DFT results

| Compound | System | Theory | Remark | Result |
|---|---|---|---|---|
| Al3-coordinated Se that takes the place of an N dangling-bond atom near the interface of Al$_{2}$O$_{3}$ deposited on Al$_{0.25}$Ga$_{0.75}$N(0001) | interface 2 (Al$_{2}$O$_{3}$ on N-polar Al$_{0.25}$Ga$_{0.75}$N(000$\bar{1}$)), 1.3 Å into the Al$_{0.25}$Ga$_{0.75}$N | HISS | one site in one model; a metastable level in HSE06; the carrier is trapped on other atoms nearby; the same calculation in HSE06 missed its lab check | +1/0 trap level above the Al$_{0.25}$Ga$_{0.75}$N valence band edge 1.14 eV |
| SiGe (F-43m) with V on 3.12% of the Si sites (7.3×10²⁰ cm⁻³) | ordered alloy, periodic array of neutral dopants, at the undoped r2SCAN lattice, no spin-orbit coupling | LAK on r²SCAN geometries | not checked against measurements | Fermi energy measured down from the top of the valence band in the dopant-free host with as many holes and a uniform neutralizing background 0.289 eV |